Computed values

[r2SCAN+rVV10] shorted metal-ferroelectric-metal structure of Pca2_1 HfO₂(001) with Mo(110) as top and bottom electrodes, 8 cation planes thick, bcc Mo strained to fit the film, abrupt single-domain model, polarization counted from cubic fluorite, with 1/2 H added for each outermost cation at its top interface, polarized toward the top interface, at the interface that the polarization points away from (remark: not checked against measurements): areal density of O(film)–Mo(electrode) contacts = 19.1 per nm², minimum O(film)–Mo(electrode) interatomic distance d_min = 2.06 Å, average length of interfacial contacts between O atoms of the film and Mo atoms of the electrode = 2.19 Å, areal density of Hf(film)–Mo(electrode) contacts = 28.0 per nm², minimum Hf(film)–Mo(electrode) interatomic distance d_min = 2.94 Å, average length of interfacial contacts between Hf atoms of the film and Mo atoms of the electrode = 3.43 Å